Simulation summary

low-density amorphous InGaZnO4 (5.53 g/cm³), Zn atom (bonded to 4 O at 1.93 to 2.14 Å), melt-quench model no. 5, without defects | LAK on r2SCAN geometries (remark: such values missed their lab check; a learned potential made the glass) | nuclear quadrupole coupling constant C_Q of ⁶⁷Zn: 17.5 MHz